First-principles data

FeIr5Mg2Si2 (P4/mbm, #127); DFT (r2SCAN); occupation n_3d per Fe atom 6.4; band center ε_3d − EF of occupied Fe states -4.00 eV; occupation n_5d per Ir atom 8.3; band center ε_5d − EF of occupied Ir states -3.18 eV; occupation n_3p per Si atom 2.9; band center ε_3p − EF of occupied Si states -5.37 eV
Nb4AuSnC2 (P-6m2); DFT (r2SCAN); occupation n_4d per Nb atom 4.1; band center ε_4d − EF of occupied Nb states -3.20 eV; occupation n_5d per Au atom 9.5; band center ε_5d − EF of occupied Au states -4.69 eV; occupation n_5s per Sn atom 1.4; band center ε_5s − EF of occupied Sn states -8.07 eV
In2Nb4Ta5 (C2/m, #12); DFT (r2SCAN); occupation n_5d per Ta atom 4.0; band center ε_5d − EF of occupied Ta states -1.75 eV; occupation n_4d per Nb atom 4.3; band center ε_4d − EF of occupied Nb states -1.76 eV; occupation n_5s per In atom 1.0; band center ε_5s − EF of occupied In states -6.49 eV
CdSe (Pmmn); r²SCAN+rVV10; occupation n_4d per Cd atom 10; DOS-weighted average of E − E_VBM over occupied Cd 4d states -7.91 eV; occupation n_4p per Se atom 5.2; DOS-weighted average of E − E_VBM over occupied Se 4p states -1.92 eV
Ga2O12Se3 (R-3, #148); DFT (r2SCAN); occupation n_2p per O atom 4.8; DOS-weighted average of E − E_VBM over occupied O 2p states -2.15 eV
Cu2Sb2Sr (C2/m, #12); DFT (r2SCAN); occupation n_3d per Cu atom 9.8; band center ε_3d − EF of occupied Cu states -3.29 eV; occupation n_5s per Sb atom 1.7; band center ε_5s − EF of occupied Sb states -9.87 eV; occupation n_5p per Sb atom 4.1; band center ε_5p − EF of occupied Sb states -3.35 eV
CCrGaTi (P-6m2, #187); DFT (r2SCAN); occupation n_3d per Ti atom 2.8; band center ε_3d − EF of occupied Ti states -2.51 eV; occupation n_3d per Cr atom 5.0; band center ε_3d − EF of occupied Cr states -2.41 eV; occupation n_4s per Ga atom 1.2; band center ε_4s − EF of occupied Ga states -6.13 eV
BaMg2P2 (P-3m1, #164); r²SCAN+rVV10; occupation n_5p per Ba atom 6.0; DOS-weighted average of E − E_VBM over occupied Ba 5p states -12.66 eV; occupation n_3p per P atom 5.0; DOS-weighted average of E − E_VBM over occupied P 3p states -1.47 eV
Ga3PdRh4 (P4/mmm, #123); DFT (r2SCAN); occupation n_4p per Ga atom 2.0; band center ε_4p − EF of occupied Ga states -4.21 eV
Ti6Zn5Ga (Cmmm); DFT (r2SCAN); occupation n_4p per Ga atom 3.0; band center ε_4p − EF of occupied Ga states -2.98 eV
Ga4LaRu (Cmcm, #63); DFT (r2SCAN); occupation n_5d per La atom 2.3; band center ε_5d − EF of occupied La states -2.43 eV; occupation n_4f per La atom 0.2; band center ε_4f − EF of occupied La states -1.47 eV; occupation n_4d per Ru atom 7.5; band center ε_4d − EF of occupied Ru states -2.04 eV
BaMg (Imma, #74); DFT (r2SCAN); occupation n_5p per Ba atom 6.0; band center ε_5p − EF of occupied Ba states -14.40 eV
V4ZnGaN2 (P-6m2); DFT (r2SCAN); occupation n_4p per Ga atom 2.3; band center ε_4p − EF of occupied Ga states -3.83 eV; occupation n_2p per N atom 4.1; band center ε_2p − EF of occupied N states -6.50 eV
Ba2Bi5Pd3 (Ibam, #72); r²SCAN+rVV10; occupation n_6p per Bi atom 3.5; band center ε_6p − EF of occupied Bi states -2.97 eV
CdC5ONH5Cl2 (C2/c, #15); r²SCAN+rVV10; occupation n_2p per C atom 2.7; DOS-weighted average of E − E_VBM over occupied C 2p states -5.03 eV; occupation n_2p per O atom 4.8; DOS-weighted average of E − E_VBM over occupied O 2p states -3.43 eV; occupation n_3p per Cl atom 5.7; DOS-weighted average of E − E_VBM over occupied Cl 3p states -1.71 eV
BBaBiF10 (Pnma, #62); DFT (r2SCAN); occupation n_2p per B atom 0.8; DOS-weighted average of E − E_VBM over occupied B 2p states -3.99 eV; occupation n_2p per F atom 5.6; DOS-weighted average of E − E_VBM over occupied F 2p states -1.65 eV
La3YN4 (P2/c); DFT (r2SCAN); occupation n_5d per La atom 1.5; DOS-weighted average of E − E_VBM over occupied La 5d states -1.74 eV; occupation n_4f per La atom 0.2; DOS-weighted average of E − E_VBM over occupied La 4f states -1.21 eV; occupation n_4d per Y atom 1.4; DOS-weighted average of E − E_VBM over occupied Y 4d states -1.63 eV
CaCoO8Te2 (Cmmm, #65); r²SCAN+U; occupation n_3d per Co atom 7.1; DOS-weighted average of E − E_VBM over occupied Co 3d states -2.61 eV; occupation n_5s per Te atom 0.7; DOS-weighted average of E − E_VBM over occupied Te 5s states -10.27 eV; occupation n_5p per Te atom 1.3; DOS-weighted average of E − E_VBM over occupied Te 5p states -6.09 eV
IrPY2 (Amm2, #38); DFT (r2SCAN); occupation n_4d per Y atom 2.0; band center ε_4d − EF of occupied Y states -2.46 eV; occupation n_5d per Ir atom 8.1; band center ε_5d − EF of occupied Ir states -2.23 eV; occupation n_3p per P atom 3.9; band center ε_3p − EF of occupied P states -3.29 eV
La2Ni3Ru (R-3m, #166); DFT (r2SCAN); occupation n_4d per Ru atom 7.4; band center ε_4d − EF of occupied Ru states -1.97 eV
beta-GaS; r²SCAN+rVV10; occupation n_4s per Ga atom 1.0; DOS-weighted average of E − E_VBM over occupied Ga 4s states -6.95 eV; occupation n_4p per Ga atom 1.8; occupation n_3p per S atom 4.5; DOS-weighted average of E − E_VBM over occupied S 3p states -3.43 eV
Ga2MgNi2 (P4/mbm, #127); DFT (r2SCAN); occupation n_3d per Ni atom 9.0; band center ε_3d − EF of occupied Ni states -2.19 eV; occupation n_4s per Ga atom 1.2; band center ε_4s − EF of occupied Ga states -7.42 eV; occupation n_4p per Ga atom 2.7; band center ε_4p − EF of occupied Ga states -4.07 eV
CoO6PtSb (P4_2nm, #102); r²SCAN+U; occupation n_3d per Co atom 6.8; DOS-weighted average of E − E_VBM over occupied Co 3d states -5.11 eV; occupation n_5d per Pt atom 7.5; DOS-weighted average of E − E_VBM over occupied Pt 5d states -3.81 eV; occupation n_5s per Sb atom 0.7; DOS-weighted average of E − E_VBM over occupied Sb 5s states -8.94 eV
In2PaBr4Cl2 (C2/m); r²SCAN+rVV10; occupation n_5s per In atom 1.9; DOS-weighted average of E − E_VBM over occupied In 5s states -3.67 eV; occupation n_5p per In atom 0.7; occupation n_6d per Pa atom 2.2; occupation n_5f per Pa atom 1.8; DOS-weighted average of E − E_VBM over occupied Pa 5f states -1.43 eV
Au4In3MgSr2 (P-4m2, #115); DFT (r2SCAN); occupation n_5d per Au atom 9.7; band center ε_5d − EF of occupied Au states -4.82 eV; occupation n_5s per In atom 1.5; band center ε_5s − EF of occupied In states -5.62 eV; occupation n_5p per In atom 2.7; band center ε_5p − EF of occupied In states -2.65 eV
Au6Ga2Mn (C2/c, #15); DFT (r2SCAN); occupation n_3d per Mn atom 5.4; band center ε_3d − EF of occupied Mn states -3.51 eV; occupation n_5d per Au atom 9.7; band center ε_5d − EF of occupied Au states -4.85 eV; occupation n_4s per Ga atom 1.4; band center ε_4s − EF of occupied Ga states -6.67 eV
O6RhSr2Ti (C2/m, #12); DFT (r2SCAN); occupation n_4d per Rh atom 6.9; band center ε_4d − EF of occupied Rh states -3.68 eV; occupation n_3d per Ti atom 2.1; band center ε_3d − EF of occupied Ti states -4.25 eV; occupation n_2p per O atom 5.0; band center ε_2p − EF of occupied O states -3.37 eV
Cl6Cs4Hg (P4/mnc, #128); r²SCAN+rVV10; occupation n_5p per Cs atom 6.0; DOS-weighted average of E − E_VBM over occupied Cs 5p states -6.05 eV; occupation n_5d per Hg atom 9.9; DOS-weighted average of E − E_VBM over occupied Hg 5d states -5.23 eV; occupation n_3p per Cl atom 5.7; DOS-weighted average of E − E_VBM over occupied Cl 3p states -0.85 eV
NiScSn (Pnma, #62); DFT (r2SCAN); occupation n_5p per Sn atom 3.3; band center ε_5p − EF of occupied Sn states -3.01 eV
ErNiGa2 (Cmcm); DFT (r2SCAN); occupation n_5d per Er atom 2.2; band center ε_5d − EF of occupied Er states -2.62 eV; occupation n_3d per Ni atom 8.8; band center ε_3d − EF of occupied Ni states -2.00 eV; occupation n_4s per Ga atom 1.1; band center ε_4s − EF of occupied Ga states -6.72 eV
CaCu4Pd8 (I4/mmm, #139); DFT (r2SCAN); occupation n_4d per Pd atom 9.5; band center ε_4d − EF of occupied Pd states -2.35 eV; occupation n_3d per Cu atom 9.8; band center ε_3d − EF of occupied Cu states -2.24 eV
K2LiIF6 (P-1); DFT (r2SCAN); occupation n_3p per K atom 6.0; DOS-weighted average of E − E_VBM over occupied K 3p states -10.43 eV; occupation n_5p per I atom 3.0; DOS-weighted average of E − E_VBM over occupied I 5p states -3.19 eV; occupation n_2p per F atom 5.6; DOS-weighted average of E − E_VBM over occupied F 2p states -2.50 eV